Computed values

formula & system & theory & remark & electronic reaction energy [eV] & reaction free energy with each gas at 1 bar (200 °C) [eV] & reaction free energy with each gas at 1 bar (300 °C) [eV] & reaction free energy with each gas at 1 bar (400 °C) [eV] \\
\hline
the reaction Mo(acac)3(g) + 9 O2(g) → Mo(s) + 9 CO2(g) + 6 CO(g) + 21/2 H2(g) & acac: acetylacetonate & RPBE//rev-vdW-DF2 & this method missed its lab check, putting depositions too far uphill & -26.33 & -38.30 & -40.33 & -42.38 \\
reaction 2 Ni(iPr-dad)2(g) + SiHCl3(g) → Ni2Si(s) + 4 CH3CHCH2(g) + 4 CH3CN(g) + 4 C2H4(g) + 4 HCN(g) + 3 H2(g) + 3 HCl(g) & iPr-dad: 1,4-diisopropyl-1,4-diazabutadiene & optB88-vdW//rev-vdW-DF2 & this method missed its lab check, putting depositions too far uphill & 16.14 & -0.93 & -4.04 & -7.13 \\
the reaction Ir(CH2CHCH2)3(g) + 51/2 H2O2(g) → Ir(s) + 9 CO2(g) + 33 H2O(g) & - & optB88-vdW//rev-vdW-DF2 & this method missed its lab check, putting depositions too far uphill & -80.42 & -90.90 & -92.98 & -95.00 \\
reaction Ti(C6H6)2(g) + Si2Cl6(g) + 3 H2(g) → TiSi2(s) + 2 C6H6(g) + 6 HCl(g) & - & optB88-vdW//rev-vdW-DF2 & this method missed its lab check, putting depositions too far uphill & 3.26 & 1.17 & 0.74 & 0.31 \\